gaseous SiF3, name: silicon trifluoride | ωB97X-D3(BJ) | ZPE 0.230 eV
gaseous Sn(NH2)4⁻, doublet, anion of: tetraamidotin | ωB97X-D3(BJ) | ZPE 2.682 eV
gaseous CuCl(OH2)⁻, doublet, in loosely held pieces, anion of: aquachlorocopper | ωB97X-D3(BJ) | ZPE 0.669 eV | min. harmonic vib. freq. 52 cm⁻¹ | maximum harmonic wavenumber ν̃_max 3840 cm⁻¹
gaseous HfFCl⁻, doublet, anion of: chlorofluorohafnium | ωB97X-D3(BJ) | ZPE 0.057 eV
gaseous Cr(CO)3, name: tricarbonylchromium | ωB97X-D3(BJ) (remark: a ground state's spin is unsure) | ZPE 0.604 eV | min. harmonic vib. freq. 44 cm⁻¹ | maximum harmonic wavenumber ν̃_max 2164 cm⁻¹
gaseous FeI2, name: iron diiodide | ωB97X-D3(BJ) | ZPE 0.039 eV
gaseous Rh(PF3)⁻, singlet, anion of: (trifluorophosphine)rhodium | ωB97X-D3(BJ) | ZPE 0.257 eV | min. harmonic vib. freq. 186 cm⁻¹ | maximum harmonic wavenumber ν̃_max 807 cm⁻¹
gaseous IrF5, name: iridium pentafluoride | ωB97X-D3(BJ) | ZPE 0.307 eV | min. harmonic vib. freq. 112 cm⁻¹ | maximum harmonic wavenumber ν̃_max 751 cm⁻¹
gaseous Ni(CO)2(PF3)⁺, doublet, cation of: dicarbonyl(trifluorophosphine)nickel | ωB97X-D3(BJ) | ZPE 0.708 eV
gaseous Si(SiH3)Cl2, name: dichloro(silyl)silicon | ωB97X-D3(BJ) | ZPE 0.785 eV | min. harmonic vib. freq. 98 cm⁻¹ | maximum harmonic wavenumber ν̃_max 2269 cm⁻¹
gaseous AsH2I⁺, doublet, cation of: iodoarsine | ωB97X-D3(BJ) (remark: the ion may have a lower form) | ZPE 0.435 eV
gaseous Ta(OEt)5⁺, doublet, cation of: pentaethoxotantalum | ωB97X-D3(BJ) | ZPE 9.567 eV
gaseous TaH2Cl3⁺, doublet, rearranged, cation of: trichlorodihydridotantalum | ωB97X-D3(BJ) | ZPE 0.505 eV | min. harmonic vib. freq. 84 cm⁻¹ | maximum harmonic wavenumber ν̃_max 4044 cm⁻¹
gaseous AlMePh⁻, singlet, anion of: methyl(phenyl)aluminium | ωB97X-D3(BJ) | ZPE 3.393 eV
gaseous SiH(OSiH3)⁻, doublet, anion of: hydrido(siloxo)silicon | ωB97X-D3(BJ) | ZPE 0.972 eV | min. harmonic vib. freq. 150 cm⁻¹ | maximum harmonic wavenumber ν̃_max 2197 cm⁻¹
gaseous TaI4⁺, singlet, cation of: tantalum tetraiodide | ωB97X-D3(BJ) | ZPE 0.083 eV | min. harmonic vib. freq. 57 cm⁻¹ | maximum harmonic wavenumber ν̃_max 276 cm⁻¹
gaseous BCl(NEtMe), name: chloro(ethylmethylamido)boron | ωB97X-D3(BJ) | ZPE 3.168 eV
gaseous P(OH)2⁻, triplet, in loosely held pieces, anion of: dihydroxophosphorus | ωB97X-D3(BJ) (remark: a ground state's spin is unsure) | ZPE 0.725 eV | min. harmonic vib. freq. 56 cm⁻¹ | maximum harmonic wavenumber ν̃_max 3900 cm⁻¹
gaseous Cu(allyl)2⁻, singlet, rearranged, anion of: bis(allyl)copper | ωB97X-D3(BJ) | ZPE 3.713 eV
gaseous ZrCl3(NHMe), name: trichloro(methylamido)zirconium | ωB97X-D3(BJ) | ZPE 1.568 eV
gaseous Ru(EtCp)Me(CO)⁺, doublet, cation of: carbonyl(ethylcyclopentadienyl)(methyl)ruthenium | ωB97X-D3(BJ) | ZPE 5.099 eV
gaseous C2H5I⁺, doublet, cation of: iodoethane | ωB97X-D3(BJ) | ZPE 1.756 eV | min. harmonic vib. freq. 227 cm⁻¹ | maximum harmonic wavenumber ν̃_max 3182 cm⁻¹
gaseous Sn(O2CH)2⁻, doublet, rearranged, anion of: bis(formato)tin | ωB97X-D3(BJ) | ZPE 1.239 eV
gaseous HfF4(thf), name: tetrafluoro(tetrahydrofuran)hafnium | ωB97X-D3(BJ) | ZPE 3.482 eV
gaseous OsOCl4, name: tetrachlorooxoosmium | ωB97X-D3(BJ) | ZPE 0.258 eV | min. harmonic vib. freq. 60 cm⁻¹ | maximum harmonic wavenumber ν̃_max 1148 cm⁻¹
gaseous SnH3(NH2)⁺, doublet, cation of: amidotrihydridotin | ωB97X-D3(BJ) | ZPE 1.208 eV | min. harmonic vib. freq. 50 cm⁻¹ | maximum harmonic wavenumber ν̃_max 3549 cm⁻¹
gaseous V(vinyl)Cl3⁻, triplet, anion of: trichloro(vinyl)vanadium | ωB97X-D3(BJ) | ZPE 1.218 eV
gaseous TaF4(NCO)⁻, doublet, anion of: tetrafluoro(isocyanato)tantalum | ωB97X-D3(BJ) | ZPE 0.555 eV | maximum harmonic wavenumber ν̃_max 2343 cm⁻¹
gaseous Ir(CO)(N2)⁻, singlet, anion of: carbonyl(dinitrogen)iridium | ωB97X-D3(BJ) | ZPE 0.434 eV | min. harmonic vib. freq. 68 cm⁻¹ | maximum harmonic wavenumber ν̃_max 2230 cm⁻¹
gaseous FeH(CO)3⁻, triplet, anion of: tricarbonylhydridoiron | ωB97X-D3(BJ) (remark: a ground state's spin is unsure) | ZPE 0.768 eV | min. harmonic vib. freq. 68 cm⁻¹ | maximum harmonic wavenumber ν̃_max 2065 cm⁻¹
gaseous Mo(CF3)Cl5, name: pentachloro(trifluoromethyl)molybdenum | ωB97X-D3(BJ) | ZPE 0.593 eV
gaseous AlF3(SMe2)⁺, doublet, in loosely held pieces, cation of: (dimethyl sulfide)trifluoroaluminium | ωB97X-D3(BJ) | ZPE 2.281 eV